Calculated properties

formula	case	theory	remark	result
inward diffusion of N at the Al-terminated Al3Ta(110) surface	1.4 N atoms/nm², from its most stable site on the surface to that up to 2.15 Å deep	rev-vdW-DF2 + harmonic transition-state theory	not checked against measurements; a lower route may have been missed	log10 of the rate constant in s⁻¹ (200 °C) -5.5; log10 of the rate constant in s⁻¹ (300 °C) -2.3; log10 of the rate constant in s⁻¹ (400 °C) 0.0
the gas-phase reaction Zr(iBu)(NMe2)3 → ZrH(NMe2)3 + Me2C=CH2	-	ωB97M-V//PBE0-D3(BJ)	not checked against measurements	activation enthalpy at 298 K (one step) 119.9 kJ/mol; Gibbs energy of activation at 298 K and 1 bar (one step) 123 kJ/mol; Gibbs energy of activation at 500 K and 1 bar (one step) 124 kJ/mol; Gibbs energy of activation at 700 K and 1 bar (one step) 125 kJ/mol
amorphous In-Ga mixed oxide with a molar In-to-Ga ratio of 1:2	In atom (with a share of the trapped electrons; neighbours O at 2.13, 2.15 and 2.36 Å; nearest metal Ga at 2.79 Å; 1.96 Å from the defect) at an O vacancy holding one H (charge -1; as H on metal; the missing O was bonded to 2 In and 1 Ga; nearest metals Ga at 1.5 Å, In at 2.0 Å, In at 2.4 Å, Ga at 3.0 Å and Ga at 3.4 Å)	LAK on r2SCAN geometries	such values missed their lab check, which had only other elements; a learned potential made the glass; metals trap two of the electrons, and in HSE06 such forms are almost never as stable as charge +1; the sign means little, as η is near 1	quadrupole coupling C_Q of ¹¹⁵In -403 MHz; field-gradient asymmetry η 0.95
gas-phase ion-pair formation e⁻ + TeH(OMe) → TeH⁻ + OCH3⁺ (rearranged) + e⁻	-	ωB97M-V//ωB97X-D3(BJ)	not checked against measurements	thermochemical threshold energy at 0 K 7.13 eV